First-principles data

the reaction CpH* → (Cp)* + H* on Ir(211) by rev-vdW-DF2 => breaking C-H bond distance at the TS 1.46 Å, abs(ν<sub>imag</sub>) at the TS, rigid slab 663 cm-1, q<sub>ads</sub>(TS), net Bader charge -0.07 e, ΔE<sub>ZPE</sub>‡ for the forward reaction -0.14 eV
amorphous In-Zn-O with In:Zn = 1:2, O atom (bonded to 1 In and 3 Zn; 2.63 Å from the defect) at an O vacancy (charge 0; the missing O was bonded to 1 In and 3 Zn; nearest metals In at 1.3 Å, Zn at 1.7 Å, Zn at 2.4 Å, Zn at 2.6 Å and Zn at 3.5 Å) by r2SCAN meta-GGA (remark: such values missed their lab check; a learned potential made the glass) => ¹⁷O NMR quadrupolar coupling parameter C_Q -0.76 MHz, EFG asymmetry parameter η 0.36
amorphous In-Ga-O with In:Ga = 2:1, O atom (neighbours Ga at 1.91 Å (which has 5 O), In at 2.23 Å (6 O), In at 2.47 Å (6 O), In at 2.50 Å (6 O), In at 2.52 Å (5 O); 2.79 Å from the defect) at interstitial H (charge -1; as H on metal; nearest metals In at 1.8 Å, In at 2.2 Å, Ga at 2.3 Å, In at 2.6 Å and Ga at 3.5 Å) by r2SCAN meta-GGA (remark: not checked against measurements; a learned potential made the glass; usually not the lowest form at this charge; without the cell's charged background, about 0.2 eV higher per unit of positive charge; with the core hole its sign may differ) => O 1s binding energy shift without final-state effects, relative to the O average in the defect-free film -0.10 eV, O 1s binding energy shift without final-state effects, relative to the same atom in the absence of the defect -0.41 eV
a-InGaZnO<sub>4</sub> obtained at a quenching rate of 270 K ps⁻¹, Ga atom (bonded to 4 O; 3.52 Å from the defect) at interstitial H (charge -1; as a hydroxyl; nearest metals Zn at 2.4 Å, Ga at 2.4 Å, Ga at 2.5 Å, In at 2.7 Å and Zn at 2.7 Å) by HSE06 on r2SCAN geometries (remark: such values missed their lab check; a learned potential made the glass; the structure isn't a minimum in HSE06; it may ionize in a larger cell; metals trap two of the electrons, and in HSE06 such forms are almost never as stable as charge +1) => ⁷¹Ga NMR quadrupolar coupling parameter C_Q 10.3 MHz
polar orthorhombic ZrO<sub>2</sub> with Ge substituting for 6.25% of the cations, fully relaxed, single Zr<sub>30</sub>Ge<sub>2</sub>O<sub>64</sub> SQS by r2SCAN+rVV10 => average Bader charge per Ge atom 2.52 e, average Bader charge per Zr atom 2.69 e, average Bader charge per O atom -1.34 e
gaseous SiOFBr, name: bromofluorooxosilicon by ωB97M-V without VV10//ωB97X-D3(BJ) (remark: not checked against measurements) => static isotropic electronic polarizability α<sub>iso</sub> 6.95 Å³
the reaction Co(acac)3(g) + Si2Cl6(g) + 15/2 H2(g) → CoSi2(s) + 2 CH2CO(g) + 5 C2H4(g) + CO(g) + 6 HCl(g) + 3 H2O(g), acac: acetylacetonate by RPBE//rev-vdW-DF2 (remark: this method missed its lab check, putting depositions too far uphill) => reaction energy (electronic) 6.36 eV, reaction free energy at 200 °C with each gas at 1 bar -0.08 eV, reaction free energy at 300 °C with each gas at 1 bar -1.42 eV, reaction free energy at 400 °C with each gas at 1 bar -2.73 eV
scission of chemisorbed SiH<sub>3</sub>SiHSiH<sub>3</sub> into adsorbed SiH<sub>3</sub>SiH and adsorbed SiH<sub>3</sub> on CsCl-type RuSi(110) with Ru/Si termination by r2SCAN+rVV10//rev-vdW-DF2 (remark: not checked against measurements; a bond is so stretched that an adsorbate may be little more than its pieces) => ΔE<sub>rxn</sub> (species adsorbed separately) -0.11 eV
amorphous In-Zn-O with In:Zn = 2:1, In atom (bonded to 6 O; 3.85 Å from the defect) at an O vacancy holding two H (charge 0; as two H on metals; the missing O was bonded to 4 In; nearest metals In at 2.1 Å, In at 2.2 Å, In at 2.7 Å, In at 3.0 Å and In at 3.5 Å) by r2SCAN meta-GGA (remark: such values missed their lab check, which had only other elements; a learned potential made the glass; the structure isn't a minimum in HSE06) => QCC C_Q for In-115 -262 MHz, EFG asymmetry parameter η 0.72
4H-SiC (P63mc), interstitial Si, 4H polytype, charge +4, atom: Si with 4 C at 1.82 to 1.83 Å and 6 Si at 2.39 to 2.40 Å, part of the defect by r2SCAN meta-GGA => QTAIM atomic charge of Si in the ground state 2.90 e
an O vacancy with added 2 H near the interface of amorphous SiO2 on amorphous InGaZnO4, 0.3 Å into the amorphous SiO2 from interface 1 by HSE06 hybrid DFT (remark: one site in one model) => M<sub>tot</sub> (spin) for charge state 0 0.00 μB
pristine Cu(111), reaction RuO4 → RuO3* + O* at a full inhibitor layer of butylphosphonic acid (bound by BuPO3H2 → PC4H10O3* + ½ H2; 5.4 per nm²), 1.48 nm² periodic slab model by rev-vdW-DF2//r2SCAN+rVV10 (remark: not checked against measurements; a higher saddle may lie on the way; from a constrained structure, not a true saddle; the inhibitors move aside, over an unknown barrier) => energy of the transition state with respect to the separated reactants 2.11 eV, ΔE‡ shift of the TS level by the inhibitor (inhibited − uninhibited, best site on each) 3.90 eV